Simulation summary

[r2SCAN] In₇GaAs₄P₄ (space group Pm): theoretical density = 5.110 g/cc, mean nearest-neighbour distance = 2.537 Å, lattice parameter along the a axis = 7.288 Å, unit-cell parameter b = 4.210 Å, c lattice constant = 13.95 Å, angle β between the conventional lattice vectors a and c = 99.96 degrees
[HSE06] RbKCuP (space group P2₁/m): theoretical density = 3.231 g/cc, mean nearest-neighbour distance = 2.822 Å, lattice parameter along the a axis = 6.122 Å, unit-cell parameter b = 5.908 Å, c lattice constant = 6.529 Å, angle β between the conventional lattice vectors a and c = 107.5 degrees